Calculated properties

Task: estimate the PBEsol ΔSCF on r2SCAN geometries result for a beryllium vacancy defect neighboring a hydrogen interstitial in bromellite (BeO) (charge -1, atom: Be with 4 O at 1.57 to 1.69 Å, 2.6 Å from the defect) (remark: such values missed their lab check, which had only other elements).
Answer: core-level Be 1s binding-energy shift (relative to the perfect crystal) -0.98 eV